First-principles data

crystal, symmetry, system, method, remark, result
AuAlSb4O12, P2/m, "+1.6% biaxial strain in the (010) plane, other dimensions held", DFT (PBE), doubtful, N(E) within ~0.4 eV of E_F 0.104 states/eV per atom
Ti4CrMoN6, C2/m, +2.4% uniaxial strain along [100], DFT (PBEsol), -, N(E) within ~0.4 eV of E_F 0.462 states/eV per atom; spin polarization near the Fermi level 6.12 %; max. atomic spin moment m_s 1.841 Bohr magnetons; total energy per atom referenced to zero strain 6.136 meV per atom; uniaxial stress σ (positive in tension) 8.672 GPa